DFT results

the reaction Ni(Me-amd)* + H* → Ni* + HMe-amd* on Al/Ni-terminated NiAl(110), HMe-amd: N,N'-dimethylacetamidine, Me-amd: N,N'-dimethylacetamidinate; rev-vdW-DF2 (remark: the saddle is only one stage's, and another may be higher; DFT didn't follow the whole path); Ni-N bond length in the transition state (breaking bond) 2.02 angstrom; d(N–H) at the transition state for the incipient bond 1.42 angstrom; ν_imag of the transition state (magnitude, slab frozen) 1207 1/cm; Bader charge on the adsorbate in the transition state (net) -0.91 e; ΔZPE‡ (forward) -0.04 eV
reaction Ni(Me-amd)* → Ni* + Me-amd* on Ni-terminated δ-Ni2Si(100) (axes b < a < c), Me-amd: N,N'-dimethylacetamidinate; rev-vdW-DF2; Ni-N bond length in the transition state (breaking bond) 2.76 angstrom; ν_imag of the transition state (magnitude, slab frozen) 86 1/cm; Bader charge on the adsorbate in the transition state (net) -0.46 e; ΔZPE‡ (forward) -0.02 eV